Simulation summary

(010) RuSr2KO5 surface (space group Immm), d_slab = 12.2 Å by PBEsol (remark: not the ground state) => density of states within about 0.2 eV of the Fermi energy 0.365 states/eV per atom, spin polarization near the Fermi level 31.97 %, maximum site-projected spin moment 1.271 μ_B
(110) Au8Ir surface (space group I4/mmm), d_slab = 12.2 Å by LDA => work function φ 5.12 eV
Al2ScN3 (space group P-6m2), neutral nitrogen monovacancy (next to 3 Al and 2 Sc), 48-atom host supercell, chemical potentials taken from the elemental phases by r2SCAN+D3(BJ) (remark: doubtful: it includes the strain energy of another functional's geometry) => ΔEf 5.22 eV
MgZn5SeTe5 (space group P1), Hg substituting for Zn (site 1 of 5), 1 in 10 by r2SCAN => substitution energy 0.89 eV
CoAgK2H6 (space group P-3m1), neutral hydrogen monovacancy, supercell size: 30 atoms by r2SCAN => calculated largest energy gap near the Fermi level 1.476 eV, calculated occupied-unoccupied gap 1.476 eV
(11-20) MgSrSe2 surface (space group R-3m), d_slab = 10.3 Å by LDA => IP 4.46 eV
AlFeGe (space group P4/nmm) by GAM => density of states within about 0.4 eV of the Fermi energy 0.708 states/eV per atom
FeIrCaGe2 (space group I-4m2), scandium replacing calcium, 1 in every 5 substituted by r2SCAN => density of states within about 0.4 eV of the Fermi energy 0.589 states/eV per atom, spin polarization near the Fermi level -10.79 %, M_tot per cell 14.42 μ_B, maximum site-projected spin moment 2.865 μ_B
YScRhPt (space group P4mm), (110) surface, 4.7 Å film by HSE12s => work function φ 3.29 eV
RhTa2C (space group R-3m) by rev-vdW-DF2 => density of states within about 0.4 eV of the Fermi energy 0.550 states/eV per atom
AuCu3Sn4 (space group P-3m1), (10-10) surface, 7.2 Å film by PBEsol (remark: doubtful) => density of states within about 0.2 eV of the Fermi energy 0.527 states/eV per atom
SnNa2BeSe4 (space group I-42m) by HSE06 => calculated bandgap 1.32 eV